Crystal	Symmetry	System	Functional	Calculated band gap [eV]
Ti-Nb-Ni compound TiNbNi	Ima2	(0 1 0)-oriented surface, 9.1 Å thick	HSE06	0.0